crystal; symmetry; system; method; result
Pb0.75Ir0.25O2; P42/mnm; random alloy; r2SCAN; "mean separation between nearest-neighbor lead and oxygen atoms 2.19 Å; mean separation between nearest-neighbor iridium and oxygen atoms 2.00 Å"
AgAlSeS; No. 24; (101) face, Se-terminated, with Al beneath, from the bulk band edges; HSE06; valence band maximum below the vacuum level 6.64 eV